Relaxed structures from a DFT study of a Si vacancy near the interface of HfO2/SiO2 on Si(110)

They can include metastable forms and reference structures, such as a clean host or a free molecule. Learned potentials proposed many of the starting structures, and made any amorphous part.

A periodic cell (H4Hf34O130Si121, charge -1, net moment 1 μB), relaxed in r2SCAN:
289
Lattice="10.8885 0 0 0 11.549 0 -0.6497 0.8591 35.8661" pbc="T T T"
Si 6.73 8.034 0.244
Si 6.769 4.017 0.3
Si 8.058 6.061 0.264
Si 2.491 9.878 0.284
Si 0.949 3.872 0.43
Si 7.927 10.081 0.386
Si 6.507 0.412 0.543
Si 8.1 2.092 0.505
Si 2.563 2.179 0.464
Si 1.22 0.26 0.556
O 3.113 6.256 0.556
Si 3.91 6.132 2.037
Si 10.843 8.066 2.053
Si 5.317 4.186 2.205
Si 9.388 6.16 2.248
Si 5.323 8.027 2.176
Si 3.869 9.895 2.216
Si 9.337 9.883 2.305
Si 10.719 0.25 2.426
Si 5.167 0.293 2.408
Si 9.415 2.195 2.416
Si 3.922 2.276 2.355
Si 10.659 4.167 2.409
Si 2.539 6.112 4.061
Si 1.094 7.996 4.116
Si 2.523 2.244 4.244
Si 7.946 2.217 4.243
Si 6.628 4.184 4.184
Si 8.011 6.084 4.162
Si 6.618 7.979 4.161
Si 2.536 9.856 4.181
Si 7.976 9.907 4.212
Si 1.232 0.265 4.266
Si 6.616 0.277 4.253
Si 1.196 4.182 4.256
Si 5.246 0.281 6.148
Si 10.704 0.277 6.131
Si 3.907 2.221 6.142
Si 5.254 4.153 6.1
Si 3.877 6.067 6.05
Si 9.344 6.077 6.111
Si 5.256 7.971 6.081
Si 10.733 7.981 6.116
Si 3.903 9.89 6.111
Si 9.342 9.891 6.14
Si 9.348 2.22 6.154
Si 10.71 4.156 6.181
Si 1.203 0.267 8.012
Si 6.614 4.129 8.034
Si 2.558 6.041 8.044
Si 7.974 6.057 8.021
Si 1.2 7.975 8.047
Si 6.59 7.961 8.015
Si 6.61 0.278 8.062
Si 2.55 2.206 8.062
Si 7.98 2.207 8.086
Si 1.188 4.126 8.115
Si 2.562 9.892 8.057
Si 7.956 9.883 8.058
Si 10.677 0.243 9.86
Si 9.39 6.06 9.899
Si 5.232 7.949 9.945
Si 5.253 0.27 9.984
Si 3.874 2.203 10.013
Si 9.382 2.188 10.004
Si 5.293 4.093 9.99
Si 3.897 5.996 10.016
Si -0.156 7.98 9.962
Si 3.893 9.892 10.025
Si 9.33 9.878 9.974
Si -0.182 4.137 10.054
Si 1.104 11.788 11.748
Si 2.352 2.225 11.848
Si 6.833 4.075 11.806
Si 8.074 6.048 11.802
Si 6.683 7.929 11.78
Si 1.228 7.924 11.87
Si 8.015 9.876 11.945
Si 6.652 11.826 11.869
Si 8.097 2.112 11.984
Si 2.53 5.995 11.982
Si 2.508 9.9 11.971
Si 1.01 4.125 12.116
Si 5.351 4.142 13.535
Si 5.136 0.484 13.627
Si 3.809 2.385 13.604
Si 5.363 8.044 13.679
Si -0.137 11.744 13.708
Si 4.044 6.047 13.807
Si 9.273 6.038 13.809
Si -0.08 7.823 13.78
Si 9.476 9.722 13.843
Si 4.083 9.966 13.752
Si 9.217 1.932 14.117
Si 10.436 4.028 14.152
O 1.231 11.862 14.688
H 5.833 0.753 14.89
H 8.289 6.262 14.907
O 6.338 8.353 14.972
O 3.262 2.821 15.141
O 5.613 3.994 15.211
O 0.84 7.837 15.186
O 3.485 5.517 15.308
O 8.748 9.358 15.294
O 8.24 1.498 15.414
O 3.843 9.744 15.386
O 0.255 4.249 15.664
Si 4.086 4.07 15.852
Si 7.266 9.244 15.937
O 6.833 10.803 16.123
Si 1.241 11.549 16.26
O 0.413 10.168 16.428
Si 7.61 0.597 16.628
Si 0.918 8.636 16.577
Si 3.437 9.929 16.914
O 0.491 1.171 17.021
O 2.68 11.367 16.968
Si -0.122 4.511 17.201
O 2.412 8.693 17.208
O 4.035 3.947 17.447
O 9.41 5.396 17.364
O 7.187 8.503 17.361
O 6.529 1.423 17.54
O 8.781 11.657 17.649
O -0.052 8.008 17.681
O 1.072 5.258 18.009
O 10.42 3.185 18.057
O 4.527 9.928 18.116
Si 0.475 1.94 18.416
Si 8.646 5.757 18.718
O 7.055 5.883 18.651
O 1.939 2.315 19.023
Si 6.518 1.798 19.123
O 8.986 7.331 19.177
Hf 6.855 7.936 19.185
Si 10.488 8 19.237
O 7.32 3.159 19.359
Hf 3.657 3.709 19.359
Hf 9.127 11.134 19.499
Si 1.259 5.545 19.615
O -0.107 1.017 19.655
O 4.777 7.894 19.67
Si 4.231 9.472 19.666
O 5.009 2.053 19.763
O 2.844 5.573 19.864
O 7.726 9.617 19.895
O 7.264 0.606 19.985
O 0.595 6.987 20
O 10.39 9.442 19.969
O 9.001 4.988 20.101
O 2.738 9.792 20.144
O 0.583 4.368 20.49
O 5.031 4.774 20.512
Hf 7.004 4.545 20.739
O 5.242 10.104 20.759
O 6.708 6.717 21.029
Hf 1.625 1.454 21.084
O 3.006 2.947 21.156
Hf 4.5 6.628 21.435
O 9.049 11.282 21.54
Hf 6.926 10.751 21.617
O 3.189 12.017 21.806
Hf 10.103 4.66 21.935
Hf 4.596 2.096 22.007
O 3.098 7.949 22.025
O 0.738 11.184 21.994
O 6.398 3.047 22.066
O 9.558 7.422 22.098
Hf 10.011 9.414 22.227
Hf 2.504 9.981 22.157
O 8.078 5.012 22.544
O 7.819 9.199 22.614
O 5.666 11.988 22.633
O 9.461 2.865 22.688
O 1.03 2.143 22.843
O 3.416 5.557 22.815
Hf 7.742 7.114 22.826
O 0.535 5.529 23.008
O 0.958 8.763 22.952
O 5.617 7.393 23.131
Hf 10.154 0.864 23.233
Hf 1.797 6.96 23.465
O 3.76 2.876 23.745
Hf 7.592 2.891 23.75
O 3.794 9.986 23.784
O 8.244 0.957 23.884
O 9.82 10.472 23.889
O 5.983 4.661 24.46
Hf 4.017 4.825 24.566
O 6.3 10.092 24.619
Hf 4.994 11.645 24.587
Hf 4.891 8.464 24.67
O 6.051 1.857 24.782
Hf 1.928 2.266 24.765
O 8.35 6.704 24.763
O 3.344 7.096 24.846
O 0.198 1.111 25.018
O 3.152 0.724 25.266
O 2.099 4.247 25.311
O 0.715 6.779 25.367
Hf 8.299 10.48 25.382
O 7.97 3.489 25.649
Hf 7.166 5.416 26.023
O 5.876 7.047 26.026
O 9.758 9.174 25.981
Hf 9.825 7.296 26.127
O 8.878 11.957 26.482
O 5.322 11.771 26.649
Hf 6.435 2.316 26.73
O 3.902 5.408 26.688
O 4.562 9.208 26.667
O 1.618 1.981 26.88
Hf 1.762 5.67 26.85
O 7.398 9.717 27.018
Hf -0.094 11.983 27.042
O 4.393 2.536 27.174
O 8.596 6.099 27.343
Hf 3.284 0.735 27.422
O 6.231 4.247 27.398
O 1.738 10.783 27.417
Hf 4.519 7.312 27.531
O 0.159 4.609 27.555
O 2.504 7.53 27.665
O -0.055 7.325 27.968
Hf 5.832 10.17 27.973
Hf 1.135 8.982 28.313
Hf 4.409 4.14 28.439
O -0.416 1.673 28.467
O 6.749 1.66 28.534
O 2.468 4.514 28.502
O 10.334 10.329 28.461
Hf 1.047 2.979 28.671
Hf 9.771 5.594 28.992
O 5.508 8.449 28.99
O 4.307 11.375 29.021
O 4.968 6.005 29.071
O 2.648 1.774 29.248
O 7.905 11.201 29.491
O 8.261 4.539 29.748
Si 9.374 10.528 29.764
Si 7.255 1.087 29.94
O 0.171 4.23 30.105
O 1.69 8.889 30.142
O 4.686 3.229 30.315
O 8.985 9.108 30.334
Hf 4.08 1.076 30.608
O 8.343 2.067 30.582
O 9.737 6.734 30.588
Hf 5.449 7.139 30.703
O 10.224 11.38 30.818
O 6.012 0.827 30.927
Si 8.189 3.611 31.067
Si 8.835 7.851 31.319
O 3.979 8.24 31.328
O 7.27 7.438 31.364
O 0.424 2.117 31.532
Si 2.39 8.346 31.527
Si 0.08 3.703 31.659
Si 5.212 3.955 31.724
O 4.885 5.511 31.731
O 6.807 3.763 31.88
O 1.773 6.898 31.913
O 9.425 3.886 32.09
O 3.221 11.696 32.096
Si -0.303 12.301 32.075
O 1.236 4.4 32.546
O 2.098 9.36 32.734
O 4.416 3.032 32.812
O 9.351 8.325 32.801
O 9.246 1.067 32.916
O 0.758 11.547 33.004
Si 1.203 5.948 33.11
Si 2.237 10.92 33.139
O -0.429 6.096 33.267
Si 9.794 7.359 34.034
Si 8.997 1.167 34.509
Si 4.35 3.061 34.451
O 2.682 10.972 34.698
O 8.155 2.497 34.917
O 2.806 3.121 34.923
O 5.126 4.43 34.889
O 8.482 6.955 34.866
H 5.168 8.895 34.925
O 5.022 1.701 35.019
O 0.144 7.828 35.016
O 8.258 11.343 34.965
O -0.427 1.324 35.137
H 10.164 4.295 35.303
Si 1.276 6.631 35.396

A periodic cell (H4Hf34O130Si121, charge -1, net moment 1 μB), relaxed in r2SCAN:
289
Lattice="10.8885 0 0 0 11.549 0 -0.6497 0.8591 35.8661" pbc="T T T"
Si 6.748 8.007 0.239
Si 6.768 4.022 0.299
Si 8.1 6.04 0.277
Si 2.508 9.895 0.257
Si 0.924 3.902 0.435
Si 7.916 10.073 0.377
Si 1.219 0.277 0.536
Si 6.496 0.409 0.529
Si 8.092 2.087 0.5
Si 2.552 2.211 0.452
O 2.896 6.418 0.791
Si 10.824 8.012 2.026
Si 3.865 6.173 2.129
Si 5.289 4.21 2.193
Si 5.337 8.024 2.184
Si 3.873 9.89 2.207
Si 3.911 2.286 2.347
Si 9.365 6.124 2.289
Si 9.335 9.857 2.292
Si 10.72 0.226 2.415
Si 5.156 0.299 2.396
Si 9.408 2.17 2.415
Si 10.65 4.141 2.426
Si 2.531 6.108 4.135
Si 1.083 7.987 4.103
Si 6.607 0.269 4.244
Si 2.52 2.237 4.244
Si 7.931 2.211 4.237
Si 6.603 4.178 4.178
Si 7.99 6.072 4.191
Si 6.616 7.98 4.175
Si 2.532 9.846 4.172
Si 7.978 9.902 4.209
Si 1.228 0.256 4.259
Si 1.189 4.171 4.271
Si 5.241 0.271 6.144
Si 10.699 0.274 6.127
Si 3.901 2.21 6.144
Si 5.247 4.142 6.107
Si 3.877 6.061 6.095
Si 9.337 6.07 6.124
Si 5.252 7.968 6.093
Si 10.721 7.98 6.108
Si 3.894 9.883 6.11
Si 9.335 9.891 6.142
Si 9.336 2.213 6.152
Si 10.7 4.147 6.191
Si 1.195 0.264 8.012
Si 6.61 4.122 8.037
Si 7.968 6.053 8.033
Si 1.191 7.972 8.041
Si 6.586 7.959 8.025
Si 6.602 0.273 8.062
Si 2.545 2.2 8.065
Si 7.975 2.199 8.089
Si 1.182 4.119 8.123
Si 2.549 6.037 8.07
Si 2.554 9.889 8.057
Si 7.951 9.881 8.062
Si 10.673 0.24 9.861
Si 9.385 6.057 9.908
Si 5.247 0.266 9.985
Si 3.87 2.199 10.016
Si 9.376 2.183 10.007
Si 5.289 4.089 9.994
Si 3.893 5.992 10.033
Si 5.227 7.946 9.953
Si -0.162 7.978 9.961
Si 3.886 9.888 10.026
Si 9.325 9.876 9.977
Si 10.7 4.132 10.06
Si 1.1 11.785 11.749
Si 6.83 4.073 11.809
Si 8.069 6.048 11.81
Si 6.679 7.928 11.788
Si 2.347 2.222 11.85
Si 1.223 7.923 11.871
Si 8.011 9.874 11.949
Si 6.647 11.824 11.869
Si 8.092 2.109 11.987
Si 2.523 5.993 11.993
Si 2.505 9.898 11.973
Si 1.005 4.121 12.121
Si 5.347 4.142 13.535
Si 5.133 0.484 13.628
Si 3.805 2.384 13.604
Si 5.36 8.043 13.688
Si -0.14 11.742 13.71
Si 4.04 6.048 13.813
Si 9.271 6.038 13.816
Si -0.083 7.824 13.784
Si 9.472 9.722 13.847
Si 4.08 9.967 13.757
Si 9.214 1.93 14.12
Si 10.432 4.027 14.155
O 1.23 11.857 14.688
H 5.834 0.757 14.887
H 8.288 6.262 14.915
O 6.332 8.349 14.985
O 3.259 2.819 15.142
O 5.611 3.991 15.211
O 0.842 7.841 15.186
O 3.483 5.516 15.314
O 8.743 9.358 15.298
O 8.24 1.497 15.418
O 3.841 9.751 15.392
O 0.253 4.248 15.667
Si 4.085 4.067 15.852
Si 7.262 9.246 15.944
O 6.827 10.805 16.121
Si 1.238 11.549 16.261
O 0.41 10.168 16.433
Si 7.608 0.595 16.631
Si 0.919 8.637 16.579
Si 3.435 9.935 16.921
O 0.484 1.174 17.014
O 2.675 11.37 16.974
Si -0.126 4.513 17.202
O 2.412 8.697 17.212
O 4.037 3.944 17.447
O 9.406 5.398 17.364
O 7.189 8.512 17.372
O 6.531 1.423 17.544
O 8.778 11.649 17.65
O -0.05 8.006 17.683
O 1.068 5.26 18.01
O 10.414 3.186 18.058
O 4.528 9.937 18.121
Si 0.471 1.94 18.411
Si 8.647 5.759 18.721
O 7.055 5.885 18.658
O 1.935 2.315 19.016
Si 6.521 1.798 19.127
O 8.988 7.333 19.178
Hf 6.858 7.938 19.195
Si 10.49 8.001 19.239
O 7.324 3.159 19.365
Hf 3.657 3.716 19.358
Hf 9.127 11.129 19.5
O -0.11 1.015 19.649
Si 1.258 5.547 19.616
O 4.779 7.9 19.671
Si 4.238 9.479 19.672
O 5.012 2.057 19.763
O 2.844 5.576 19.859
O 7.73 9.613 19.915
O 7.266 0.605 19.99
O 0.597 6.989 20.004
O 10.394 9.442 19.97
O 9.003 4.99 20.102
O 2.744 9.8 20.146
O 0.583 4.372 20.492
O 5.031 4.78 20.51
Hf 7.005 4.55 20.74
O 5.249 10.106 20.768
O 6.71 6.725 21.038
Hf 1.627 1.45 21.072
O 3.003 2.949 21.147
Hf 4.503 6.635 21.437
O 9.054 11.279 21.54
Hf 6.932 10.757 21.633
O 3.19 12.021 21.811
Hf 10.102 4.66 21.937
Hf 4.596 2.103 21.997
O 3.099 7.953 22.025
O 0.74 11.188 21.988
O 6.396 3.055 22.07
O 9.553 7.426 22.104
Hf 10.012 9.417 22.235
Hf 2.5 9.984 22.158
O 8.077 5.016 22.541
O 7.829 9.209 22.649
O 5.661 11.999 22.629
O 9.453 2.872 22.696
O 1.022 2.157 22.817
O 3.418 5.561 22.808
Hf 7.744 7.11 22.842
O 0.958 8.763 22.949
O 0.532 5.53 23.013
O 5.618 7.391 23.142
Hf 10.151 0.871 23.221
Hf 1.797 6.961 23.465
O 3.766 2.889 23.734
O 8.227 0.944 23.85
Hf 7.586 2.888 23.756
O 3.779 9.981 23.791
O 9.844 10.487 23.895
O 5.991 4.653 24.472
Hf 4.026 4.837 24.562
O 6.279 10.097 24.611
Hf 4.965 11.65 24.572
Hf 1.921 2.289 24.738
Hf 4.889 8.466 24.68
O 6.054 1.847 24.798
O 8.355 6.661 24.77
O 3.344 7.086 24.848
O 0.185 1.148 25.002
O 3.129 0.746 25.236
O 2.113 4.267 25.3
O 0.723 6.801 25.367
Hf 8.279 10.486 25.352
O 7.972 3.476 25.657
Hf 7.165 5.399 26.042
O 5.887 7.05 26.032
O 9.695 9.143 25.953
Hf 9.82 7.277 26.135
O 8.872 11.968 26.443
O 5.257 11.76 26.627
Hf 6.438 2.29 26.742
O 3.929 5.412 26.693
O 4.561 9.206 26.672
O 1.618 2.008 26.849
Hf 1.783 5.694 26.839
O 7.381 9.789 27.018
Hf -0.116 12.002 27.019
O 4.406 2.536 27.199
Hf 3.267 0.75 27.403
O 6.26 4.211 27.433
O 8.584 6.103 27.363
O 1.72 10.801 27.362
O 0.164 4.655 27.531
Hf 4.537 7.324 27.544
O 2.513 7.536 27.659
O -0.07 7.357 27.982
Hf 5.814 10.206 27.977
Hf 1.141 9.012 28.273
O -0.427 1.701 28.432
Hf 4.415 4.16 28.443
O 10.331 10.345 28.446
O 6.766 1.472 28.485
O 2.471 4.539 28.5
Hf 1.048 3.001 28.615
Hf 9.768 5.61 29.008
O 5.534 8.467 28.989
O 4.268 11.384 29.012
O 5.007 6.017 29.076
O 2.629 1.795 29.234
O 7.934 11.129 29.614
O 8.243 4.556 29.753
Si 9.436 10.514 29.803
Si 7.262 1.034 29.949
O 0.128 4.185 30.06
O 1.778 9.018 30.073
O 4.699 3.238 30.31
O 9.189 9.086 30.422
O 8.322 2.072 30.544
Hf 4.059 1.086 30.594
O 9.745 6.681 30.651
Hf 5.507 7.165 30.709
O 10.304 11.421 30.794
O 5.991 0.825 30.914
Si 8.186 3.608 31.059
O 4.014 8.25 31.313
O 7.319 7.518 31.39
Si 8.912 7.844 31.408
Si 2.422 8.387 31.443
O 0.458 2.112 31.584
Si 0.081 3.684 31.62
Si 5.225 3.963 31.722
O 4.933 5.527 31.719
O 1.734 6.931 31.664
O 6.816 3.745 31.893
O 9.435 3.875 32.077
O 3.206 11.688 32.077
Si -0.279 12.295 32.095
O 1.285 4.428 32.4
O 2.092 9.339 32.695
O 4.408 3.051 32.804
O 9.245 1.047 32.904
Si 1.246 5.981 32.876
O 9.429 8.284 32.903
O 0.758 11.522 33.038
Si 2.242 10.896 33.123
O -0.318 6.112 33.283
O 2.081 6.368 34.212
Si 9.964 7.355 34.169
Si 4.343 3.075 34.444
Si 8.985 1.166 34.498
O 2.711 10.938 34.677
O 8.141 2.494 34.905
O 2.799 3.13 34.915
O 5.138 4.43 34.884
H 5.176 8.853 34.929
O 5.01 1.707 35.009
O 8.616 6.909 34.963
O 8.252 11.341 34.962
O -0.44 1.337 35.126
H 10.135 4.329 35.31
Si 1.143 6.791 35.539

A periodic cell (H4Hf34O130Si121, charge -2), relaxed in r2SCAN:
289
Lattice="10.8885 0 0 0 11.549 0 -0.6497 0.8591 35.8661" pbc="T T T"
Si 10.691 8.454 0.003
Si 8.33 9.829 0.186
Si 2.474 10.222 0.177
Si 2.544 4.938 0.274
Si 8.011 5.865 0.327
Si 6.849 7.924 0.255
Si 6.651 0.159 0.394
Si 2.647 2.529 0.434
Si 6.746 3.87 0.403
H 1.274 5.683 0.406
Si 8.097 1.99 0.549
Si 1.218 0.643 0.559
Si 3.932 5.811 2.106
Si 5.264 7.843 2.067
Si 3.84 9.757 2.121
Si 0.004 3.98 2.198
Si 5.211 0.136 2.252
Si 5.391 3.986 2.346
Si 9.351 5.799 2.297
Si 10.535 7.842 2.269
Si 9.29 9.851 2.345
Si 10.737 0.199 2.424
Si 3.95 2.13 2.358
Si 9.463 2.153 2.424
Si 2.57 5.905 4.102
Si 1.18 7.828 4.082
Si 6.58 7.858 4.091
Si 2.543 9.753 4.121
Si 6.56 0.181 4.201
Si 2.545 2.13 4.25
Si 7.979 2.074 4.243
Si 1.153 4.026 4.218
Si 7.986 5.944 4.188
Si 7.909 9.825 4.234
Si 1.246 0.163 4.258
Si 6.673 4.018 4.284
Si 5.258 7.856 6.05
Si 10.711 0.15 6.122
Si 5.227 0.176 6.121
Si 5.252 4.026 6.148
Si 3.883 5.945 6.083
Si 9.35 5.954 6.107
Si 10.733 7.86 6.064
Si 3.9 9.774 6.075
Si 9.331 9.774 6.122
Si 3.893 2.109 6.163
Si 9.359 2.086 6.159
Si 10.717 4.028 6.171
Si 7.98 5.96 8.02
Si 1.194 7.877 8.014
Si 6.59 7.861 7.994
Si 2.563 9.788 8.032
Si 1.202 11.707 8.008
Si 6.609 11.718 8.031
Si 2.534 2.108 8.074
Si 7.982 2.096 8.082
Si 1.173 4.027 8.12
Si 6.624 4.026 8.056
Si 2.551 5.938 8.054
Si 7.965 9.776 8.053
Si 9.388 5.976 9.899
Si -0.159 7.897 9.942
Si 5.232 7.861 9.93
Si 10.676 11.703 9.854
Si 3.872 2.115 10.015
Si 9.383 2.1 9.998
Si 5.291 4.007 10.001
Si 3.891 5.91 10.021
Si 3.891 9.802 10.006
Si 9.326 9.792 9.975
Si 5.252 11.729 9.958
Si 10.705 4.052 10.058
Si 1.101 11.717 11.742
Si 6.832 4.004 11.812
Si 8.071 5.981 11.801
Si 6.676 7.858 11.774
Si 6.646 11.753 11.848
Si 2.352 2.154 11.854
Si 1.22 7.853 11.861
Si 8.008 9.804 11.941
Si 8.093 2.039 11.974
Si 2.527 5.926 11.986
Si 2.501 9.827 11.953
Si 1.008 4.055 12.121
Si 5.353 4.08 13.54
Si 5.131 0.42 13.604
Si 3.807 2.325 13.61
Si 5.359 7.991 13.675
Si 4.07 9.908 13.734
Si -0.149 11.698 13.697
Si 4.044 5.989 13.803
Si 9.271 5.987 13.806
Si -0.091 7.782 13.777
Si 9.463 9.679 13.835
Si 9.209 1.89 14.105
Si 10.438 3.981 14.148
O 1.216 11.834 14.684
H 5.84 0.668 14.864
H 8.289 6.205 14.91
O 6.329 8.331 14.971
O 3.266 2.76 15.155
O 5.614 3.941 15.221
O 0.82 7.824 15.194
O 3.481 5.463 15.308
O 8.741 9.334 15.3
O 8.227 1.473 15.41
O 3.827 9.709 15.377
O 0.241 4.221 15.674
Si 4.085 4.019 15.849
Si 7.256 9.223 15.932
O 6.826 10.78 16.145
Si 1.229 11.539 16.256
O 0.396 10.164 16.445
Si 7.596 0.586 16.627
Si 0.9 8.63 16.579
Si 3.423 9.915 16.9
O 0.493 1.171 17.019
O 2.673 11.355 16.954
Si -0.14 4.505 17.201
O 2.394 8.686 17.212
O 4.031 3.921 17.449
O 9.396 5.398 17.367
O 7.173 8.483 17.359
O 6.515 1.421 17.537
O -0.067 8.008 17.693
O 8.771 11.666 17.656
O 1.05 5.258 18.013
O 10.402 3.182 18.065
O 4.513 9.927 18.106
Si 0.466 1.941 18.411
Si 8.633 5.767 18.718
O 7.041 5.889 18.659
O 1.925 2.329 19.025
Si 6.501 1.813 19.115
O 8.968 7.342 19.183
Hf 6.841 7.95 19.185
Si 10.47 8.011 19.246
O 7.298 3.178 19.353
Hf 3.641 3.727 19.355
Hf 9.114 11.149 19.502
Si 1.241 5.554 19.616
O -0.115 1.023 19.655
O 4.761 7.917 19.677
Si 4.212 9.494 19.659
O 4.994 2.071 19.764
O 2.827 5.592 19.855
O 7.704 9.637 19.888
O 7.249 0.628 19.984
O 0.573 6.992 20.01
O 10.372 9.455 19.976
O 8.991 5 20.102
O 2.718 9.816 20.136
O 0.573 4.377 20.499
O 5.013 4.794 20.513
Hf 6.989 4.567 20.734
O 5.216 10.139 20.751
O 6.69 6.733 21.027
Hf 1.603 1.488 21.088
O 2.988 2.977 21.157
Hf 4.482 6.654 21.431
O 9.025 11.31 21.544
Hf 6.9 10.78 21.61
O 3.17 12.049 21.798
Hf 10.089 4.685 21.937
Hf 4.581 2.129 22.001
O 3.079 7.982 22.023
O 0.717 11.218 22.001
O 6.384 3.078 22.069
O 9.538 7.459 22.097
Hf 2.483 10.015 22.148
Hf 9.984 9.451 22.236
O 8.065 5.039 22.543
O 7.788 9.227 22.603
O 5.651 12.026 22.632
O 9.447 2.894 22.691
O 1.014 2.179 22.849
O 3.394 5.592 22.811
Hf 7.724 7.144 22.822
O 0.514 5.567 23.009
O 0.938 8.8 22.951
O 5.598 7.43 23.116
Hf 10.14 0.897 23.249
Hf 1.778 7 23.467
O 3.751 2.91 23.744
Hf 7.579 2.938 23.756
O 3.774 10.038 23.77
O 8.236 1.003 23.908
O 9.788 10.51 23.896
O 5.971 4.712 24.457
Hf 4.006 4.861 24.556
Hf 4.878 8.515 24.648
O 6.279 10.15 24.629
Hf 4.958 11.7 24.589
O 6.046 1.899 24.79
Hf 1.9 2.314 24.776
O 8.336 6.752 24.753
O 3.332 7.147 24.837
O 0.188 1.156 25.03
O 3.118 0.787 25.273
O 2.078 4.301 25.289
O 0.695 6.839 25.367
Hf 8.27 10.568 25.417
O 7.956 3.552 25.647
Hf 7.15 5.48 26.028
O 5.863 7.116 26.016
O 9.695 9.242 25.996
Hf 9.804 7.367 26.122
O 8.889 12.043 26.497
O 4.509 9.268 26.625
O 5.261 11.835 26.637
Hf 6.428 2.375 26.738
O 3.895 5.452 26.665
Hf 1.741 5.695 26.83
O 1.592 2.071 26.912
O 7.361 9.864 27.073
Hf -0.1 12.076 27.079
O 4.399 2.606 27.182
O 8.572 6.192 27.324
Hf 3.256 0.83 27.442
O 6.237 4.306 27.415
O 1.746 10.859 27.431
Hf 4.465 7.373 27.499
O 0.135 4.702 27.564
O 2.451 7.567 27.641
O -0.123 7.46 27.987
Hf 5.731 10.245 27.951
Hf 1.135 9.059 28.336
Hf 4.4 4.221 28.436
O 6.813 1.629 28.487
O -0.438 1.782 28.487
O 2.455 4.566 28.48
O -0.514 10.432 28.507
Hf 1.026 3.063 28.767
Hf 9.766 5.747 28.993
O 5.376 8.537 28.965
O 4.316 11.486 29.027
O 4.908 6.095 29.058
O 2.654 1.872 29.266
O 8.043 11.308 29.639
O 8.24 4.69 29.709
Si 7.332 1.185 29.943
Si 9.504 10.652 29.875
O 0.213 4.485 30.089
O 1.723 8.938 30.148
O 4.717 3.349 30.305
O 8.36 2.252 30.544
O 9.209 9.237 30.5
Hf 4.149 1.216 30.613
O 9.739 6.801 30.654
Hf 5.379 7.251 30.693
O -0.473 11.556 30.839
O 6.071 0.953 30.912
Si 8.182 3.785 31.044
O 7.236 7.589 31.137
Si 8.81 7.923 31.342
O 0.475 2.4 31.385
O 3.998 8.423 31.403
Si 0.075 3.975 31.642
Si 2.405 8.518 31.59
Si 5.215 4.066 31.74
O 4.851 5.615 31.732
O 6.815 3.921 31.873
Si -0.179 1.028 32.039
O 9.417 4.128 32.054
O 1.836 7.088 32.071
O 3.339 11.82 32.087
O 1.131 4.655 32.624
O 2.026 9.613 32.697
O 9.373 1.394 32.844
O 4.455 3.07 32.782
O 9.087 8.247 32.889
O 0.913 11.942 33.012
Si 2.306 11.142 33.139
Si 1.333 6.145 33.286
O -0.116 6.567 33.808
Si 9.616 7.6 34.299
Si 9.011 1.378 34.429
Si 4.417 2.974 34.443
O 2.355 6.1 34.537
O 2.78 11.179 34.683
O 8.229 11.543 34.691
O 5.16 1.613 34.898
O 8.177 2.683 34.9
O 2.875 2.971 34.915
O 5.137 4.344 34.948
O 8.41 6.686 34.905
H 5.369 8.777 34.872
O -0.452 1.474 35.15
O 0.652 10.015 35.605
